First-principles data

isolated neutral He–Kr atom pair, lowest state found, classical two-body scattering using the repulsive portion of V(R), COM collision energy / scalar-relativistic MP2 (remark: the same calculation in r2SCAN missed its lab check on noble gases' repulsion below 80 eV; less sure, as one determinant describes the pair poorly) / transport cross section at 100 eV 1.64 Å² / transport cross section at 300 eV 0.764 Å² / transport cross section at 1000 eV 0.276 Å² / transport cross section at 3000 eV 0.0969 Å²
initially clean (100) surface of MgO after 2.8 O per nm² have each been replaced by 2 F, reaction O(surface) + 2 HF(g) → 2 F(surface) + H2O(g), 1.41 nm² surface cell / r2SCAN+rVV10 (remark: not checked against measurements; a rebuilt layer, which a real surface needn't reach) / average reaction energy from zero to this coverage -2.20 eV / mean reaction energy between 0.7 nm⁻² and this coverage -2.43 eV
gaseous TaClBr4, name: tetrabromochlorotantalum / binary-encounter-Bethe (BEB) theory on Hartree-Fock orbitals with an ωB97M-V threshold (remark: not checked against measurements; Hartree-Fock's electronic state may differ from DFT's) / electron collisional ionisation rate coefficient in a Maxwellian plasma with kT_e = 2 eV 5.1e-16 m³/s / electron collisional ionisation rate coefficient in a Maxwellian plasma with kT_e = 3 eV 4.6e-15 m³/s / electron collisional ionisation rate coefficient in a Maxwellian plasma with kT_e = 5 eV 3.2e-14 m³/s / electron collisional ionisation rate coefficient in a Maxwellian plasma with kT_e = 10 eV 1.6e-13 m³/s
gaseous SiH2(OMe2)⁺, doublet, cation of: (dimethyl ether)dihydridosilicon / ωB97X-D3(BJ) / zero point energy (ZPE) 2.693 eV
cobalt disilicide (Fm-3m), Mo atom occupying a Co lattice site, rich limits from the elemental reference phases or the onset of spontaneous vacancy formation, neglecting secondary compound phases / optB86b-vdW on r2SCAN geometries (remark: not checked against measurements) / heat of solution of bulk molybdenum at the Co-rich limit 2.73 eV / heat of solution of bulk molybdenum at the Si-rich limit 1.39 eV
the second transition state in the aqueous cleavage of the Ge-O bond of GeF3-OSiH3 (a cluster model of SiGe's oxide) by HCl, 3 further explicit waters, etchant at 1 mol/L, its parts already together, associative path; at this point: Ge-O forms and H transfer / ωB97M-V/SMD//B3LYP-D4 / bond order (Wiberg) of the Ge–O linkage to the departing fragment 0.65 / IAO-derived charge of the germanium center 1.70 e / IAO charge on the leaving O -0.94 e
reaction CoO(Cp)* → Co(Cp)* + O* on Co(0001) / rev-vdW-DF2 (remark: this method missed its lab check; the barrier may be too low, as DFT didn't follow the whole path; the barrier may be far too high, as the path may not begin at the reactant's lowest pose) / activation barrier relative to the adsorbed reactant 0.75 eV
dissociation of adsorbed HCHO into adsorbed HCO and H on Ni(111) / RPBE//rev-vdW-DF2 (remark: not checked against measurements) / energy of reaction with all species adsorbed separately -0.35 eV
reaction Ru(tmm)(CO)3* → Ru(tmm)(CO)2* + CO* on Ru(10-11), tmm: trimethylenemethane / RPBE//rev-vdW-DF2 (remark: the saddle is mainly another motion than the bond's breaking) / activation barrier relative to the adsorbed reactant 0.08 eV / transition-state energy referenced to the vapor-phase reactant -1.62 eV
gas-phase fragmentation [GeF3(NH2)]⁺ → [GeF3]⁺ + NH2 / ωB97M-V//ωB97X-D3(BJ) (remark: not checked against measurements) / ΔE_diss(0 K) 3.16 eV
gaseous VOBr3, name: tribromooxovanadium / CCSD(T)//ωB97X-D3(BJ) (remark: not checked against measurements; a large triples correction) / vertical electron affinity (VEA) 2.84 eV / adiabatic electron affinity Eea 3.39 eV / anion vertical detachment energy 3.68 eV
indium gallium zinc oxide (P2/m), N-Li pair (N_O–Li_Zn), Ga and Zn ordered in rows, charge +3, spin 1/2, on the O site with 2 Ga and 2 Zn at a mean 1.99 Å, about C1 symmetry, nucleus: In with 6 O at 2.08 to 2.24 Å, 3.05 Å from the atom with the most spin / r2SCAN on HSE06 geometries (remark: the isotropic part lacks core polarization) / indium-115 isotropic HFC constant 46.6 MHz / ¹¹⁵In anisotropic HF coupling A_aniso (A∥ = A_iso + 2A_aniso) 4.01 MHz
the gas-phase dissociation InBr3(SMe2) → InBr3 + Me2S / r2SCAN-D4//ωB97X-D3(BJ) (remark: not checked against measurements) / BDE(0 K) 1.11 eV
gas-phase EI fragmentation AlH(NCO) + e⁻ → [Al(NCO)]⁺ + H + 2e⁻ / ωB97M-V//ωB97X-D3(BJ) (remark: not checked against measurements) / thermochemical threshold Eth(0 K) 10.61 eV
adsorption structure of C2H4 on dehydrated a-SiO2 bearing 1.4 free OH nm⁻² and strained, surface-exposed silicon atoms, coverage 0.69 per nm², reacted: 1 of its C on 1 Si, 1 of its C on 1 O, inserted into a surface bond, and in the surface 1 Si-O bond opened / RPBE-D3//r2SCAN+rVV10 (remark: the same calculation in r2SCAN+rVV10 missed its lab check; one small patch, and a learned potential made the glass; the surface is metastable, as it has a lower form; other products may be lower) / reactive adsorption energy from the gas (negative if exothermic) -1.52 eV
a-InGaZnO (In:Ga:Zn = 2:1:2), H atom (neighbours Ga at 1.65 Å (which has 3 O), Zn at 1.66 Å (3 O); nearest O at 2.72 and 2.83 Å) at an O vacancy holding one H (charge -1; as H on metal; the missing O was bonded to 1 In, 1 Ga and 1 Zn; nearest metals Ga at 1.8 Å, Zn at 2.0 Å, In at 2.5 Å, Zn at 3.0 Å and Zn at 3.3 Å) / DFT-r2SCAN (remark: such values missed their lab check, which had only other elements; a learned potential made the glass; it may ionize in a larger cell; metals trap two of the electrons, and in HSE06 such forms are almost never as stable as charge +1; includes a lasting rearrangement of the glass) / electric quadrupole coupling constant C_Q of the ²H nucleus 0.091 MHz / EFG asymmetry parameter η 0.15
β-Si3N4(0001) with NH2 and NH coverages of 6.0 and 6.0 nm⁻², etch step (*N)2(*NH)SiBr + HF(g) → (*N)2SiBrF···*NH2 (HF adding across the Si-N back bond (to *NH)), 1.50 nm² surface cell / rev-vdW-DF2//r2SCAN+rVV10 (remark: not checked against measurements; other bonds change too; the product isn't quite the equation's) / ΔE_rxn from isolated reactants to product -0.78 eV
ordered Hf0.5Zr0.5O2 (Pc), H-vacancy pair (H_i–v_O), polar orthorhombic phase, Hf and Zr in alternate (001) planes, charge -3, at a 3-fold site of O, C1 symmetry, atom: the defect's H, with 2 Zr, 1 Hf and 1 O as neighbours / DFT-r2SCAN / largest eigenvalue of the on-site force-constant matrix (all other atoms held fixed) 9.44 eV/Å² / on-site IFC (intermediate axis, other atoms fixed) 4.71 eV/Å² / lowest eigenvalue of the single-atom Hessian (all other atoms frozen) 2.20 eV/Å² / harmonic zero-point energy difference (H minus D) 63 meV
clean W(110) surface, (cyclopentadienyl)tris(dimethylamido)hafnium adsorbed on a full inhibitor layer of 1-hexyne (bound by BuCCH → C6H9* + ½ H2; 5.4 per nm²), less one molecule per cell,, 1.48 nm² supercell / transition-state theory on r2SCAN+rVV10 (remark: not checked against measurements; with estimated vibrations) / log10[k_des,mol (s⁻¹)] at 150 °C 12.5
bare Ru(0001) surface relative to amorphous SiO2 with 4.1 OH nm⁻², initial uptake of bis(ethylcyclopentadienyl)ruthenium after the inhibitor acetic acid (100 Pa; a layer with a one-molecule gap in each cell wherever it stays), precursor partial pressure 10 Pa / transition-state theory on optB88-vdW//r2SCAN+rVV10 (no better than guessing on published processes) (remark: r2SCAN+rVV10 missed its lab check on sticking probabilities; first steps on ideal surfaces, not a film's selectivity; one patch of a glass that a learned potential made; the slab has a lower form; this approach missed its lab check on selectivity; uptake on Ru(0001) is rough) / log10 uptake rate on Ru(0001) minus log10 uptake rate on SiO2 at 150 °C 10.0
solid Ti(C5Me5)(C6H13N2)(Me)2 (C6H13N2 has SMILES CCN=C(C)[N-]CC), molecular crystal, space group P212121, 4 formula units per primitive cell, hypothetical packing copied from the Hf analogue / PBE0-D4//rev-vdW-DF2 (remark: the same calculation in rev-vdW-DF2 missed its lab check on differences between like compounds) / electronic sublimation energy (no vibrational corrections) 95.9 kJ mol⁻¹ / ΔH_subl at 298 K (est., static energy less 2RT) 91.0 kJ mol⁻¹ / D4 London dispersion contribution to the sublimation energy (no vibrations) 107.8 kJ mol⁻¹
reaction CHNH2* → CNH2* + H* on Si-terminated ZrSi2(021) (axes c < a < b) / harmonic transition-state theory on r2SCAN+rVV10//rev-vdW-DF2 (remark: the same calculation in rev-vdW-DF2 missed its lab check on barriers) / base-10 logarithm of the forward reaction rate constant in s⁻¹ at 200 °C 2.7 / base-10 logarithm of the forward reaction rate constant in s⁻¹ at 300 °C 4.5 / base-10 logarithm of the forward reaction rate constant in s⁻¹ at 400 °C 5.8 / lg(k_rev/s⁻¹) at 300 °C, site-normalised, unit coverages 6.5
reaction TaH2* + H* → TaH* + H2* on Si-terminated TaSi2(10-12) / optB88-vdW//rev-vdW-DF2 (remark: the same calculation in rev-vdW-DF2 missed its lab check; the surface itself rearranges) / transition-state energy relative to the separately adsorbed reactants 1.23 eV
ZrO2:Gd,Si (P21/c monoclinic), Gd on 6.25% and Si on 3.12% of cation sites, compensating vacancies on 1.56% of O sites, zero external stress, random alloy modelled by one Zr29Gd2SiO63 SQS / DFT-PBEsol (remark: not checked against measurements) / E − E_Pca2_1 -36.7 meV per formula unit